Calculated properties

A two-dimensional structure of SnGeS2 was studied in rSCAN (remark: doubtful: it relaxed to a cell whose proportions differ from the given one's by over 8%), where its electron affinity equals 3.23 eV.